Simulation summary

ferroelectric orthorhombic hafnium dioxide / PW91 / E_f: -3.6 eV/atom; vs experimental value: HfO2 (phase not stated): formation enthalpy -1118 kJ/mol